{"formula": "trigonal ordered InP0.5As0.5", "sg": "#156", "xc": "GFN1-xTB (tight binding)", "remark": "doubtful: it relaxed to a cell whose proportions differ from the given one's by over 8%", "energy difference ΔE with respect to the P-3m1 arrangement having 12% dissimilar-atom pairs [meV/atom]": 2.912}